* C$_{17}$H$_{15}$NO$_{4}$ [P1]: rVV10 (remark: doubtful: the cell isn't fully relaxed) hole effective mass (harmonic mean over directions) 5.892 mₑ
* C$_{18}$H$_{10}$Cl$_{2}$O$_{2}$S$_{2}$ [P$\bar{1}$], under an applied pressure of 1 GPa: vdW-DF-cx (remark: doubtful) hole effective mass (harmonic mean over directions) 5.672 mₑ
* ZrAl$_{2}$PbO$_{6}$ [R32]: mTASK hole effective mass (harmonic mean over directions) 1.324 mₑ
* C$_{4}$H$_{5}$N$_{3}$O$_{5}$ [P$\bar{1}$], -1.2% biaxial strain parallel to (001): r2SCAN+D3(BJ) (remark: doubtful) hole effective mass (harmonic mean over directions) 3.556 mₑ
* CdP2 [Pna21]: vdW-DF-cx hole effective mass (harmonic mean over directions) 0.529 mₑ
* InAl$_{3}$La$_{4}$O$_{12}$ [P$\bar{1}$]: r²SCAN (remark: doubtful) hole effective mass (harmonic mean over directions) 2.278 mₑ
* C$_{4}$Br$_{4}$S$_{3}$ [P$\bar{1}$]: rVV10 (remark: doubtful) hole effective mass (harmonic mean over directions) 2.631 mₑ
* PbZrO3 [P4mm], on the lattice of PbSnO3: r²SCAN (remark: doubtful) hole effective mass (harmonic mean over directions) 0.547 mₑ
* SrGeF$_{6}$ [Fm$\bar{3}$m]: r2SCAN-L (remark: doubtful) hole effective mass (harmonic mean over directions) 6.770 mₑ
* C$_{2}$H$_{6}$N$_{4}$Se$_{2}$ [P2$_{1}$/c], +1.5% biaxial strain parallel to (001): r2SCAN+D3(BJ) hole effective mass (harmonic mean over directions) 1.365 mₑ
* AlB4N5 [I-4m2], -1.5% biaxial strain in the (100) plane, other dimensions held: r²SCAN hole effective mass (harmonic mean over directions) 0.939 mₑ, strain energy 9.427 meV per atom, average in-plane stress (tensile positive) -14.82 GPa
* ZnRb$_{2}$Po$_{2}$ [Ibam]: N12 (remark: doubtful) hole effective mass (harmonic mean over directions) 0.578 mₑ
* BiInK$_{2}$Br$_{6}$ [R3]: PBEsol hole effective mass (harmonic mean over directions) 0.250 mₑ, isotropic shear modulus μ (Hill approximation) 4.70 GPa, aggregate Young's modulus Y (VRH) 12.86 GPa, second-order elastic constant C$_{11}$ 23.62 GPa, second-order elastic constant C$_{12}$ 15.13 GPa
* C$_{10}$HgMn$_{2}$O$_{10}$ [P$\bar{1}$], under an applied pressure of 1.5 GPa: r²SCAN hole effective mass (harmonic mean over directions) 3.203 mₑ
* CO$_{2}$ [P6$_{2}$22]: HSE06 (remark: doubtful) hole effective mass (harmonic mean over directions) 1.817 mₑ
* NaLiTlPO4 [I-4]: HSE06 (remark: doubtful) hole effective mass (harmonic mean over directions) 1.040 mₑ
* Zn$_{2}$Mg$_{2}$SSe$_{3}$ [R3m], lattice fixed to that of Cd$_{2}$Zn$_{2}$SSe$_{3}$: r²SCAN hole effective mass (harmonic mean over directions) 0.457 mₑ
* Ba2Y2O4IBr [P4mm]: BEEF-vdW hole effective mass (harmonic mean over directions) 2.854 mₑ
* N [P-1]: vdW-DF-cx (remark: doubtful) hole effective mass (harmonic mean over directions) 5.385 mₑ
* SrPbAsSbO$_{6}$ [F$\bar{4}$3m]: HSE06 (remark: doubtful) hole effective mass (harmonic mean over directions) 0.584 mₑ
* AgBa$_{2}$LiP$_{2}$ [P$\bar{6}$m2]: SOGGA11 hole effective mass (harmonic mean over directions) 0.180 mₑ, isotropic shear modulus μ (Hill approximation) 28.02 GPa, aggregate Young's modulus Y (VRH) 67.47 GPa, second-order elastic constant C$_{11}$ 88.15 GPa, second-order elastic constant C$_{12}$ 24.68 GPa
* Hf$_{4}$Ba$_{5}$O$_{13}$ [I4/mmm], -2% [001] uniaxial strain: PBEsol (remark: doubtful) hole effective mass (harmonic mean over directions) 1.413 mₑ
* C$_{4}$H$_{16}$B$_{5}$NO$_{11}$ [P1], -0.75% biaxial strain parallel to (001): PBEsol+D3 (remark: doubtful) hole effective mass (harmonic mean over directions) 7.944 mₑ
* C$_{6}$H$_{6}$F$_{8}$O$_{6}$ [C2/c], under an applied pressure of 4 GPa: r2SCAN+D3(BJ) (remark: doubtful) hole effective mass (harmonic mean over directions) 1.826 mₑ